r²SCAN+rVV10 run on TlCoS2 in R-3m finished: magnetic moment per atom = 0.00 Bohr magnetons per atom
r2SCAN meta-GGA run on Na₂RuTaO₆ in P2₁/m finished: magnetic moment per atom = 0.00 Bohr magnetons per atom
r2SCAN meta-GGA run on MnZn₂ in Fd3̄m finished: D_calc = 7.15 g/cm^3, E_compound − E_competing phases = 6 meV atom⁻¹, E_coh per atom = 2.16 eV per atom, density of states at the Fermi level = 0.25 per eV per atom
r²SCAN+U run on RaMnO₂ in C2/c finished: maximum on-site magnetic moment = 3.70 μ_B, saturation magnetic polarisation Js = 0.00 T, energy change from FM to the most stable non-FM ordering = -101 meV per magnetic atom
GGA-PBE run on AgSnTe₂ in I4₁/amd finished: D_calc = 7.03 g/cm^3, E_compound − E_competing phases = 33 meV atom⁻¹, E_coh per atom = 2.78 eV per atom, density of states at the Fermi level = 0.51 per eV per atom
r²SCAN0 run on RbBF4 in I41/amd finished: enthalpy of formation = -3.34 eV per atom; vs measured: RbBF4 (Pnma): formation enthalpy = -1880 kJ/mol, or -3.247 eV/atom
GGA-PBE run on MoOsB in Pnma finished: D_calc = 13.61 g/cm^3, E_compound − E_competing phases = 250 meV atom⁻¹, E_coh per atom = 7.08 eV per atom, density of states at the Fermi level = 0.77 per eV per atom
HSE06 hybrid DFT run on KCu₃O₂ in R3m finished: calculated minimum vertical gap between the valence and conduction bands = 2.52 eV